When a (10-10)-oriented surface of Y3CuGa2Al3 (P-62m) (12.0 Å thick) is calculated with r2SCAN, the WF is 3.31 eV.
We ran SCAN+rVV10 on a (11-20)-oriented surface of BaPt (P63/mmc) (10.0 Å thick) and found that its computed energy band gap is 0.00 eV.
We ran SCAN on an O_C center in Hf2Ti2CN3 (P4/mmm) (substitution level 1/4) and found that its D(E) averaged from about 0.4 eV below to about 0.4 eV above EF is 0.363 states/eV per atom.
When Cs2InCl5 (I4mm) is calculated with r2SCAN, the a-axis lattice constant is 7.717 angstrom, the unit-cell parameter c is 9.783 angstrom, the calculated density is 3.180 g/cm³, the ⟨dNN⟩ is 2.746 angstrom and the average nearest-neighbor distance for chlorine atoms is 2.467 angstrom.
When α-Li3N is calculated with r2SCAN, the computed largest Eg near the Fermi energy is 1.482 eV and the computed electronic gap between occupied and empty levels is 1.482 eV. Experimentally, Li3N (P6/mmm) has a band gap of 2.2 eV (300 K).
We ran rMS-RPBEl on a (001)-oriented surface of PdTeI (P42/mmc) (5.6 Å thick) and found that its D(E) averaged from about 0.2 eV below to about 0.2 eV above EF is 0.676 states/eV per atom.
We ran PET-OMat-S (machine-learned potential) on Mo2CoNiSi2 (R3m) and found that its bulk elastic modulus is 178 GPa.
We ran r2SCAN on a Ta_Rh^{0} center (next to 4 Rh, 4 Ta and 4 Ti) in Ti2TaRh3 (P4/mmm) (supercell size: 24 atoms) and found that its D(E) averaged from about 0.4 eV below to about 0.4 eV above EF is 0.894 states/eV per atom.
When a Mn_Co center (next to 5 Co and 8 Fe) in Fe6Co4PdNi (P4mm) (doped with 12.5% manganese) is calculated with WC, the D(E) averaged from about 0.4 eV below to about 0.4 eV above EF is 0.983 states/eV per atom, the spin polarisation in the vicinity of the Fermi level is -45.70 %, the net spin magnetisation per cell is 48.7 μB and the highest spin moment of any atom is 2.861 μB.
When a Sb_Cu center in Ag2CuSiS4 (I-4) (substitution level 1/4) is calculated with MS-PBEl (remark: doubtful: it includes the strain energy of another functional's geometry), the energy of substitution is 0.45 eV.
When a Br_Te center (site 8 of 8) in TiHf2NbTe8 (P1) (substitution level 1/16) is calculated with r2SCAN+rVV10, the D(E) averaged from about 0.4 eV below to about 0.4 eV above EF is 0.469 states/eV per atom.
When the (11-20) surface of Ir3Co4 (R3m) (6.6 Å film) is calculated with BEEF-vdW, the computed energy band gap is 0.00 eV.
We ran optPBE-vdW on a Si_C center in Hf2ZnC (P63/mmc) (substitution level 1/8) and found that its D(E) averaged from about 0.4 eV below to about 0.4 eV above EF is 0.622 states/eV per atom.
When Ba2NiPtGe6 (Amm2) is calculated with PBEsol+DMFT, the largest persistent d-electron local moment in the paramagnet is 0.033 μB, the highest instantaneous on-site magnetic moment of the d electrons is 0.975 μB and the quasiparticle mass enhancement is 1.046.
We ran LDA on a Hf_In center in ZnInAlTe4 (I-4) (substitution level 1/5) (remark: doubtful: the moment doesn't fit the electron count, so bands are partly filled on this k-mesh) and found that its net spin magnetisation per cell is 0.765 μB and its highest spin moment of any atom is 0.456 μB.
When Al2TiO5 (Cmc21) is calculated with PBE0, the computed largest Eg near the Fermi energy is 5.804 eV and the computed electronic gap between occupied and empty levels is 5.804 eV.
When a neutral O interstitial in Pt4CuAl7 (R3m) (48-atom cell, from the pure elements) is calculated with HSE06 (remark: doubtful: it includes the strain energy of another functional's geometry), the formation energy E_f is -1.39 eV.
We ran r2SCAN+rVV10 on Sc substituting for Sn in 4H-SnS2 (P63mc) (1 in 8) and found that its energy of substitution is -2.50 eV.
When the (100) surface of CaTi2WO8 (C2/m) (10.5 Å film) is calculated with HISS (remark: doubtful: it includes the strain energy of another functional's geometry), the γ_surf is 0.66 J m-2.
We ran r2SCAN on a (101)-oriented surface of Co2Cu5 (I4/mmm) (10.0 Å thick) and found that its computed energy band gap is 0.00 eV.
We ran r2SCAN on a Pb_Ir center in Hf2ZrIrN (Cmcm) (substitution level 1/6) and found that its a-axis lattice constant is 3.307 angstrom, its lattice parameter b is 11.47 angstrom, its unit-cell parameter c is 8.866 angstrom, its ⟨dNN⟩ (dopant site, 6-fold coordination) is 2.908 angstrom and its change in average atomic volume is 1.748 %.
We ran r2SCAN+D4+SOC on Ga8TeSe3S4 (P1) and found that its computed largest Eg near the Fermi energy is 1.551 eV and its computed electronic gap between occupied and empty levels is 1.551 eV.
We ran MACE-MPA-0 (machine-learned potential) on Sc2Hf2PdPt11 (I4/mmm) and found that its speed of sound (shear waves, polycrystal) is 2.384 km s⁻¹ and its θD from the mean sound velocity is 312.9 K.
We ran MACE-MPA-0 (machine-learned potential) on a (010)-oriented surface of Ni2Si (Pmmn) (9.4 Å thick) and found that its γ_surf is 2.06 J m-2.